DFT results

* monoclinic Cd<sub>3</sub>HgSe<sub>3</sub>Te<sub>3</sub>Zn<sub>2</sub> (Cm, no. 8): PBEsol+D3(BJ) (remark: doubtful: it includes the strain energy of another functional's geometry) energy of mixing from Cd3HgZn2Te6 and Cd3HgZn2Se6 in the Cm structure 9.867 meV/atom